Calculated properties

CuZn$_{2}$TeO$_{6}$ (P2$_{1}$/c) / r2SCAN / band gap pressure coefficient 11.8 meV/GPa / calculated bandgap volume deformation potential α$_{V}$ -1.50 eV / calculated hydrostatic deformation potential of the lowest direct gap (dE/d ln V) -1.43 eV / log-log slope of magnetic moment versus volume 0.01 / bulk modulus B 127 GPa